LAK ΔSCF on r2SCAN geometries run on amorphous In-Ga-Zn oxide (In:Ga:Zn = 3:2:1), Zn atom (neighbours O at 2.00, 2.05, 2.06 and 2.07 Å; H at 1.71 Å; nearest metal In at 3.08 Å; 1.71 Å from the defect) at an O vacancy with one H 2.9 Å away (charge -1; as H on metal; the missing O was bonded to 1 In, 1 Ga and 2 Zn; the metals nearest to the vacant site are Ga at 1.7 Å, In at 1.9 Å, Zn at 2.2 Å, Zn at 2.3 Å and In at 3.6 Å) (remark: not checked against measurements; a learned potential made the glass; it may ionize in a larger cell; metals trap two of the electrons, and in HSE06 such forms are almost never as stable as charge +1; without the cell's charged background, about 0.2 eV higher per unit of positive charge) finished: Zn 2p core-level shift (CLS) from the mean Zn binding energy in the pristine film = -0.43 eV
HSE06 ΔSCF on r2SCAN geometries run on amorphous In-Zn-O with In:Zn = 1:3, Zn atom (neighbours O at 1.96, 2.07 and 2.09 Å; H at 1.67 Å; nearest metal Zn at 2.84 Å; 1.67 Å from the defect) at an O vacancy holding one H (charge -1; as H on metal; the missing O was bonded to 3 In and 1 Zn; nearest metals In at 1.6 Å, In at 2.0 Å, Zn at 2.3 Å, In at 2.7 Å and In at 3.6 Å) (remark: not checked against measurements; a learned potential made the glass; it may ionize in a larger cell; metals trap two of the electrons, and in HSE06 such forms are almost never as stable as charge +1; without the cell's charged background, about 0.2 eV higher per unit of positive charge) finished: Zn 2p core-level shift (CLS) from the mean Zn binding energy in the pristine film = -0.05 eV
LAK ΔSCF on r2SCAN geometries run on amorphous Ga-Zn-O with Ga:Zn = 5:1, Zn atom (neighbours O at 1.88, 1.95, 2.00 and 2.07 Å; nearest metal Ga at 2.98 Å; 2.33 Å from the defect) at interstitial H (charge +1; as a hydroxyl; nearest metals Ga at 2.3 Å, Zn at 2.3 Å, Ga at 2.6 Å, Ga at 2.7 Å and Ga at 2.8 Å) (remark: not checked against measurements; a learned potential made the glass; includes a lasting rearrangement of the glass; without the cell's charged background, about 0.2 eV higher per unit of positive charge) finished: Zn 2p core-level shift (CLS) from the mean Zn binding energy in the pristine film = -0.05 eV
HSE06 ΔSCF on r2SCAN geometries run on amorphous Ga-Zn-O with Ga:Zn = 1:5, Zn atom (with a share of the trapped electrons; neighbours O at 1.89, 1.97 and 2.18 Å; nearest metal Zn at 2.40 Å; 2.2 Å from the defect) at an O vacancy holding one H (charge -1; as H on metal; the missing O was bonded to 1 Ga and 3 Zn; nearest metals Zn at 1.6 Å, Zn at 2.2 Å, Zn at 2.2 Å, Ga at 2.3 Å and Zn at 3.3 Å) (remark: not checked against measurements; a learned potential made the glass; it may ionize in a larger cell; metals trap two of the electrons, and in HSE06 such forms are almost never as stable as charge +1; without the cell's charged background, about 0.2 eV higher per unit of positive charge) finished: Zn 2p core-level shift (CLS) from the mean Zn binding energy in the pristine film = -0.37 eV
r2SCAN ΔSCF run on amorphous Ga-Zn-O with Ga:Zn = 2:1, Zn atom (with a share of the trapped electrons; neighbours O at 1.99, 2.10 and 2.35 Å; nearest metal Ga at 2.37 Å; 3.24 Å from the defect) at an O vacancy holding one H (charge -1; as H on metal; the missing O was bonded to 2 Ga and 2 Zn; nearest metals Ga at 1.6 Å, Ga at 2.1 Å, Zn at 2.4 Å, Zn at 3.3 Å and Zn at 3.4 Å) (remark: not checked against measurements; a learned potential made the glass; metals trap two of the electrons; includes a lasting rearrangement of the glass; without the cell's charged background, about 0.2 eV higher per unit of positive charge) finished: Zn 2p core-level shift (CLS) from the mean Zn binding energy in the pristine film = 0.07 eV
PBEsol ΔSCF on r2SCAN geometries run on c-indium oxide, (Si(In)–Zn(In)) defect complex, charge 0, on the In site with 6 O at 2.13 to 2.23 Å, atom: Zn with 5 O at 2.02 to 2.19 Å, part of the defect (remark: such values missed their lab check, which had only other elements) finished: Zn 2p XPS chemical shift vs. Zn on the In site (q = -1) = 0.61 eV
r2SCAN ΔSCF run on amorphous In-Zn-O with In:Zn = 1:2, Zn atom (with a share of the trapped electrons; neighbours O at 1.94, 1.95 and 2.00 Å; nearest metal In at 2.61 Å; 3.31 Å from the defect) at interstitial H (charge -1; as a hydroxyl; nearest metals In at 2.5 Å, In at 2.6 Å, In at 2.8 Å, In at 2.9 Å and In at 3.3 Å) (remark: not checked against measurements; a learned potential made the glass; metals trap two of the electrons, and in HSE06 such forms are almost never as stable as charge +1; includes a lasting rearrangement of the glass; without the cell's charged background, about 0.2 eV higher per unit of positive charge) finished: Zn 2p core-level shift (CLS) from the mean Zn binding energy in the pristine film = 0.02 eV
PBEsol ΔSCF on r2SCAN geometries run on zinc-blende ZnSe in F-43m, vacancy of Se, charge +2, atom: Zn with 3 Se at 2.37 Å, 3.1 Å from the defect (remark: such values missed their lab check, which had only other elements) finished: Zn 2p core-electron binding energy shift (ΔCEBE) relative to the pristine lattice = 1.12 eV
r2SCAN ΔSCF run on amorphous In-Ga-Zn oxide (In:Ga:Zn = 1:4:1), Zn atom (neighbours O at 1.93, 1.98 and 2.00 Å; H at 1.70 Å; nearest metal Ga at 2.98 Å; 1.7 Å from the defect) at an O vacancy holding one H (charge -1; as H on metal; the missing O was bonded to 2 Ga and 1 Zn; nearest metals Ga at 1.3 Å, Ga at 1.7 Å, Zn at 2.1 Å, Ga at 3.0 Å and Ga at 3.5 Å) (remark: not checked against measurements; a learned potential made the glass; metals trap two of the electrons, and in HSE06 such forms are almost never as stable as charge +1; without the cell's charged background, about 0.2 eV higher per unit of positive charge) finished: Zn 2p core-level shift (CLS) from the mean Zn binding energy in the pristine film = 0.22 eV
HSE06 ΔSCF on r2SCAN geometries run on amorphous indium gallium zinc oxide with an atomic ratio of In:Ga:Zn = 1:3:2, Zn atom (neighbours O at 1.98, 1.99, 2.01 and 2.18 Å; nearest metal Ga at 2.88 Å), defect-free, melt-quenched sample 8 (remark: not checked against measurements; a learned potential made the glass) finished: Zn 2p core-level shift (CLS) from the mean Zn binding energy in the pristine film = 0.32 eV
HSE06 ΔSCF run on bilayer of a-Al2O3 on top of a-In3GaZn2O8, Zn atom (bonded to 4 O at 1.92 to 2.20 Å; 2.9 Å from the defect's centre; 1.8 Å into the amorphous In3GaZn2O8 from the interface) at an In vacancy with added H (charge 0; 1.7 Å into the amorphous In3GaZn2O8 from the interface) in a stack (remark: atoms' shifts narrowly missed their lab check; one small model of the interface) finished: Zn 2p chemical shift from the average binding energy in the bulk-like region of the amorphous In3GaZn2O8 in the absence of the defect = 0.18 eV
r2SCAN ΔSCF run on amorphous indium gallium zinc oxide with an atomic ratio of In:Ga:Zn = 1:1:4, nearest metal to an H on metal at an O vacancy holding one H (charge -1; with two electrons trapped on metals) (remark: not checked against measurements; a learned potential made the glass; without the cell's charged background, about 0.2 eV higher per unit of positive charge; most sites may ionize in a larger cell; some sites include a lasting rearrangement of the glass; most sites are probably less stable than at charge +1) finished: Zn 2p core-level shift (CLS) from the mean Zn 2p binding energy of the defect-free film, averaged over the 3 sites with 2 O and 1 H nearest neighbours = 0.36 eV, Zn 2p core-level shift (CLS) from the mean Zn 2p binding energy of the defect-free film, averaged over the 12 sites with 3 O and 1 H nearest neighbours = 0.12 eV
HSE06 ΔSCF on r2SCAN geometries run on amorphous In-Zn-O with In:Zn = 1:5, Zn atom (with a share of the trapped electrons; neighbours O at 1.97, 2.03 and 2.10 Å; nearest metal Zn at 2.56 Å; 1.56 Å from the defect) at an O vacancy (charge 0; the missing O was bonded to 4 Zn; nearest metals Zn at 1.6 Å, Zn at 1.7 Å, Zn at 1.8 Å, Zn at 2.5 Å and In at 3.0 Å) (remark: not checked against measurements; a learned potential made the glass; it may ionize in a larger cell) finished: Zn 2p core-level shift (CLS) from the mean Zn binding energy in the pristine film = -0.01 eV
HSE06 ΔSCF on r2SCAN geometries run on amorphous Ga-Zn-O with Ga:Zn = 1:2, Zn atom (neighbours O at 1.87, 1.98, 1.99 and 2.22 Å; nearest metal Zn at 2.72 Å; 3.55 Å from the defect) at interstitial H (charge +1; as a hydroxyl; nearest metals Zn at 2.4 Å, Zn at 2.5 Å, Zn at 2.6 Å, Zn at 3.2 Å and Zn at 3.2 Å) (remark: not checked against measurements; a learned potential made the glass; without the cell's charged background, about 0.2 eV higher per unit of positive charge) finished: Zn 2p core-level shift (CLS) from the mean Zn binding energy in the pristine film = 0.62 eV
LAK ΔSCF on r2SCAN geometries run on amorphous indium gallium zinc oxide with an atomic ratio of In:Ga:Zn = 10:1:1, Zn atom (neighbours O at 2.02, 2.05, 2.07, 2.11 and 2.42 Å; H at 1.85 Å; nearest metal Ga at 2.82 Å; 1.85 Å from the defect) at interstitial H (charge -1; as H on metal; nearest metals Zn at 1.9 Å, Ga at 2.0 Å, In at 2.1 Å, In at 3.1 Å and In at 3.1 Å) (remark: not checked against measurements; a learned potential made the glass; usually not the lowest form at this charge; without the cell's charged background, about 0.2 eV higher per unit of positive charge) finished: Zn 2p core-level shift (CLS) from the mean Zn binding energy in the pristine film = 0.37 eV
LAK ΔSCF on r2SCAN geometries run on amorphous In-Ga-Zn oxide (In:Ga:Zn = 5:1:6), Zn atom (neighbours O at 1.93, 1.94, 1.96 and 1.98 Å; nearest metal Zn at 2.81 Å), defect-free, quenched sample 7 (remark: not checked against measurements; a learned potential made the glass) finished: Zn 2p core-level shift (CLS) from the mean Zn binding energy in the pristine film = -0.11 eV
PBEsol ΔSCF on HSE06 geometries run on bilayer of a-SiO2 on top of a-InGaZnO4, Zn atom (bonded to 3 O at 1.90 to 2.07 Å and 1 N at 2.00 Å; bonded to the added N; 1.1 Å into the amorphous InGaZnO4 from the interface) at an O vacancy with added N (charge -1; at the interface) in a stack (remark: atoms' shifts narrowly missed their lab check; one small model of the interface; includes a wider rearrangement of the stack) finished: Zn 2p chemical shift from the average binding energy in the bulk-like region of the amorphous InGaZnO4 in the absence of the defect = -0.38 eV, Zn 2p initial-state shift with respect to the average binding energy in the interior of the amorphous InGaZnO4 without the defect = -0.20 eV, screening contribution to the Zn 2p binding-energy shift with respect to the average inside the a-InGaZnO4 without the defect = -0.18 eV
HSE06 ΔSCF on r2SCAN geometries run on a-InGaZnO4 (cooling rate 270 K/ps), Zn atom (with a share of the trapped electrons; neighbours O at 1.91, 1.94 and 2.07 Å; nearest metal In at 2.66 Å; 1.99 Å from the defect) at an O vacancy with one H 3.5 Å away (charge -1; as H on metal; the missing O was bonded to 1 In and 3 Zn; the metals nearest to the vacant site are In at 1.6 Å, In at 1.8 Å, Zn at 2.0 Å, Zn at 3.6 Å and In at 3.9 Å) (remark: not checked against measurements; a learned potential made the glass; metals trap two of the electrons, and in HSE06 such forms are almost never as stable as charge +1; includes a lasting rearrangement of the glass; without the cell's charged background, about 0.2 eV higher per unit of positive charge) finished: Zn 2p core-level shift (CLS) from the mean Zn binding energy in the pristine film = 0.56 eV
LAK ΔSCF on r2SCAN geometries run on amorphous indium gallium zinc oxide with an atomic ratio of In:Ga:Zn = 1:3:6, Zn atom (with a share of the trapped electrons; neighbours O at 1.94, 1.98 and 1.99 Å; nearest metal Zn at 2.39 Å; 3.46 Å from the defect) at interstitial H (charge -1; as a hydroxyl; nearest metals Zn at 2.2 Å, Zn at 2.4 Å, Ga at 2.4 Å, Zn at 2.7 Å and Zn at 2.8 Å) (remark: not checked against measurements; a learned potential made the glass; metals trap two of the electrons, and in HSE06 such forms are almost never as stable as charge +1; includes a lasting rearrangement of the glass; without the cell's charged background, about 0.2 eV higher per unit of positive charge) finished: Zn 2p core-level shift (CLS) from the mean Zn binding energy in the pristine film = -0.49 eV
LAK ΔSCF on r2SCAN geometries run on amorphous indium gallium zinc oxide with an atomic ratio of In:Ga:Zn = 2:1:2, metal atom (of those within 4 Å) whose 1s level changes most at interstitial H (charge +1) (remark: not checked against measurements; a learned potential made the glass; without the cell's charged background, about 0.2 eV higher per unit of positive charge; some sites aren't minima in HSE06; some sites include a lasting rearrangement of the glass) finished: Zn 2p core-level shift (CLS) averaged over 14 Zn sites and referenced to the mean Zn binding energy in the defect-free film = 0.04 eV, minimum Zn 2p core-level shift (CLS) across 14 Zn sites, referenced to the mean Zn binding energy in the defect-free film = -0.74 eV, maximum ΔEB(Zn 2p) over 14 Zn-occupied sites, referenced to the mean for Zn in the defect-free film = 0.66 eV
r2SCAN ΔSCF run on sphalerite (zinc sulfide), (V(S)–H(i)) defect complex, charge +1, atom: Zn with 1 H at 1.79 Å and 3 S at 2.33 to 2.39 Å, 1.8 Å from the defect (remark: such values missed their lab check, which had only other elements) finished: Zn 2p core-electron binding energy shift (ΔCEBE) relative to the pristine lattice = 0.56 eV, Zn 2p BE shift due to initial-state effects, relative to the perfect lattice = 0.54 eV, final-state relaxation contribution to the Zn 2p BE shift from the perfect-lattice value = 0.02 eV
r2SCAN ΔSCF run on amorphous indium gallium zinc oxide with an atomic ratio of In:Ga:Zn = 5:1:3, Zn atom (neighbours O at 1.87, 1.87 and 1.98 Å; nearest metal In at 3.12 Å; 2.34 Å from the defect) at an O vacancy (charge +2; the missing O was bonded to 1 In and 3 Zn; nearest metals Zn at 2.2 Å, In at 2.2 Å, Zn at 2.3 Å, Zn at 2.3 Å and In at 2.8 Å) (remark: not checked against measurements; a learned potential made the glass; without the cell's charged background, about 0.2 eV higher per unit of positive charge) finished: Zn 2p core-level shift (CLS) from the mean Zn binding energy in the pristine film = 0.66 eV
r2SCAN ΔSCF on HSE06 geometries run on bilayer of a-Al2O3 on top of a-InGaZn4O7, Zn atom (bonded to 1 N at 1.88 Å and 2 O at 1.96 to 2.11 Å; bonded to the added N; 2.8 Å into the amorphous InGaZn4O7 from the interface) at an O vacancy with added N (charge -1; 2.1 Å into the amorphous InGaZn4O7 from the interface) in a stack (remark: atoms' shifts narrowly missed their lab check; one small model of the interface) finished: Zn 2p chemical shift from the average binding energy in the bulk-like region of the amorphous InGaZn4O7 in the absence of the defect = -0.42 eV
LAK ΔSCF on r2SCAN geometries run on amorphous indium gallium zinc oxide with an atomic ratio of In:Ga:Zn = 1:1:2, Zn atom (neighbours O at 1.98, 1.99 and 2.00 Å; H at 1.60 Å; nearest metal Zn at 2.77 Å; 1.6 Å from the defect) at an O vacancy holding two H (charge 0; as two H on metals; the missing O was bonded to 1 Ga and 2 Zn; nearest metals Ga at 1.9 Å, Zn at 1.9 Å, Zn at 2.1 Å, Zn at 3.1 Å and Ga at 3.3 Å) (remark: not checked against measurements; a learned potential made the glass) finished: Zn 2p core-level shift (CLS) from the mean Zn binding energy in the pristine film = 0.03 eV
r2SCAN ΔSCF run on amorphous In-Zn-O with In:Zn = 1:1, Zn atom (neighbours O at 1.93, 2.00, 2.01 and 2.05 Å; nearest metal Zn at 3.02 Å), defect-free, melt-quenched sample 6 (remark: not checked against measurements; a learned potential made the glass) finished: Zn 2p core-level shift (CLS) from the mean Zn binding energy in the pristine film = 0.23 eV
r2SCAN ΔSCF run on amorphous In-Zn oxide (In:Zn = 2:1), Zn atom (with a share of the trapped electrons; neighbours O at 1.94, 2.05 and 2.08 Å; nearest metal Zn at 2.41 Å; 1.74 Å from the defect) at an O vacancy with one H 3.7 Å away (charge -1; as H on metal; the missing O was bonded to 1 In and 2 Zn; the metals nearest to the vacant site are Zn at 1.7 Å, In at 1.8 Å, Zn at 1.8 Å, Zn at 3.0 Å and In at 3.4 Å) (remark: not checked against measurements; a learned potential made the glass; it may ionize in a larger cell; metals trap two of the electrons, and in HSE06 such forms are almost never as stable as charge +1; without the cell's charged background, about 0.2 eV higher per unit of positive charge) finished: Zn 2p core-level shift (CLS) from the mean Zn binding energy in the pristine film = -0.16 eV
LAK ΔSCF on r2SCAN geometries run on amorphous indium gallium zinc oxide with an atomic ratio of In:Ga:Zn = 1:2:1, Zn atom (neighbours O at 1.95, 1.99, 2.13 and 2.28 Å; H at 1.69 Å; nearest metal Ga at 2.79 Å; 1.69 Å from the defect) at interstitial H (charge -1; as H on metal; nearest metals Zn at 1.7 Å, Ga at 1.9 Å, Zn at 2.4 Å, Ga at 2.5 Å and In at 3.4 Å) (remark: not checked against measurements; a learned potential made the glass; usually not the lowest form at this charge; without the cell's charged background, about 0.2 eV higher per unit of positive charge) finished: Zn 2p core-level shift (CLS) from the mean Zn binding energy in the pristine film = -0.04 eV